Simulation summary

formula	space group	case	functional	remark	result
Ba6Au3Cu9ZnAs11	C222	-	SG4	-	density of states within about 0.4 eV of the Fermi level 0.350 states/eV per atom
KSnF3	R-3	-	DFT (PBEsol)	without LO-TO splitting	top optical phonon 412 cm⁻¹
Nb4CoPtAl6	P-3m1	-	MACE-MPA-0 (machine-learned potential)	-	shear modulus (Hill average) 89.02 GPa; Young's modulus (Hill average) 226.4 GPa; highest zone-centre vibration of the computed cell 441.4 cm⁻¹; energy of mixing from Nb2CoAl3 and Nb2PtAl3 in the P63/mmc structure 3.374 meV/atom; Poisson's ratio (Hill average) 0.271; longitudinal speed of sound in a polycrystal 6.356 km/s
Ga3Al5PAs7	Pm	-	HSE06 hybrid DFT	-	energy of formation -0.58 eV per atom
Mn7Fe9	Pm-3m	Cu at the Fe position (Cu_Fe) (next to 8 Fe), 1 of 18 replaced	r2SCAN meta-GGA	doubtful: it includes the strain energy of another functional's geometry	substitution energy 0.77 eV
Si2CGe	Pm	neutral Si-site vacancy (V_Si) (site 3 of 8), supercell of 32 atoms	GFN1-xTB (tight binding)	-	density of states within about 0.4 eV of the Fermi level 0.190 states/eV per atom
La3Ni2N3P2	I4/mmm	(100) surface, 3.8 Å film	SevenNet-0 (machine-learned potential)	-	surface energy 0.84 J/m²
Ni8Sb	I4/mmm	(001) surface, d_slab = 5.4 Å	r2SCAN+rVV10	doubtful: it includes the strain energy of another functional's geometry	surface energy 2.34 J/m²
ScHfNi	Pnma	-	HSE06 hybrid DFT	-	density of states within about 0.4 eV of the Fermi level 0.456 states/eV per atom
MgRuGa	-	thin (110)-oriented layer, around 14 angstroms thick, outermost gallium swapped out for indium	SG4	-	density of states within about 0.2 eV of the Fermi level 0.648 states/eV per atom
CsZnAs	P-6m2	(11-20) surface, d_slab = 4.2 Å	r2SCAN+SOC	-	calculated smallest direct gap 1.654 eV
GdB4	P4/mbm	C at the B position (C_B) (site 3 of 3), 1 of 32 replaced	DFT (PBEsol)	-	lattice constant a 7.063 Å; lattice constant c 4.014 Å; mean distance from the doped site to its 5 nearest neighbours 1.708 Å; change in volume per atom -0.724 %
Cu2InSeS2	Cc	-	HSE06 hybrid DFT	-	density of states within about 0.4 eV of the Fermi level 0.383 states/eV per atom
CsRbY2Se4	P-6m2	(11-20) surface, 6.3 Å film	HSE06 hybrid DFT	-	ionization potential 4.44 eV
Zr2AlC	Cmcm	-	HSE06 hybrid DFT	-	density of states within about 0.4 eV of the Fermi level 0.279 states/eV per atom
Y3Pd2Cu	P-3m1	Ag at the Pd position (Ag_Pd) (site 3 of 3), 1 of 12 replaced	DFT (PBEsol)	-	substitution energy 1.08 eV
HfPt2Au	P4/mmm	(110) surface, d_slab = 9.7 Å	HSE06 hybrid DFT	doubtful: it includes the strain energy of another functional's geometry	surface energy 1.43 J/m²
BaMgAg2In	I-4m2	Sr at the Ba position (Sr_Ba), 1 of 5 replaced	DFT (PBEsol)	-	substitution energy -0.01 eV
ReO3-type CaZrF6	-	(110) surface, d_slab = 12.0 Å	HSE06 hybrid DFT	-	electron affinity 2.35 eV
AgNCO	P21/m	Se substituting for N, 1 in 12	r2SCAN+D3(BJ)	-	net spin moment of the cell 1 μB; largest spin moment on one atom 0.193 μB
Hf4SiC2	P2_1/m	-	DFT-LDA	-	density of states within about 0.4 eV of the Fermi level 0.417 states/eV per atom
TaIrCoAl	R3m	neutral Ir-site vacancy (V_Ir), supercell of 32 atoms	DFT (PBEsol)	doubtful: the moment doesn't fit the electron count, so bands are partly filled on this k-mesh	net spin moment of the cell 0.602 μB; largest spin moment on one atom 1.236 μB
Ta8Al	C2/m	-	DFT (PBEsol)	-	volume 17.5 Å³ per atom
NpAsS	P4/nmm	(100) surface, d_slab = 9.5 Å	DFT (PBEsol)	-	net moment 1.20 μB per atom
Ti3MoRh2	P-3m1	-	HSE06 hybrid DFT	-	density of states within about 0.4 eV of the Fermi level 0.300 states/eV per atom
Y3AgIn5	P31m	neutral Y vacancy, 27-atom cell, from the pure elements	r2SCAN+SOC	doubtful: it includes the strain energy of another functional's geometry	defect formation energy 2.42 eV
BaMgO2	P4/nmm	(100) surface, d_slab = 11.8 Å	HISS	-	calculated smallest direct gap 4.587 eV
K2CdGeSe3S	Cm	-	DFT-LDA	doubtful	mean electron mass 0.50 electron masses
RbK2H2F	I4/mmm	-	r2SCAN meta-GGA	-	lattice constant a 3.988 Å; lattice constant c 16.86 Å
Mn3Fe4	C2/m	(100) surface, 8.0 Å film	DFT (PBEsol)	-	surface energy 3.37 J/m²
Zr2PdH2	-	thin (100)-oriented layer, around 8 angstroms thick, outermost hydrogen swapped out for oxygen	DFT (PBEsol)	-	density of states within about 0.2 eV of the Fermi level 0.588 states/eV per atom
BiGaSnTe	R3m	neutral Bi-on-Ga antisite, 28-atom cell	vdW-DF-cx	-	density of states within about 0.4 eV of the Fermi level 0.107 states/eV per atom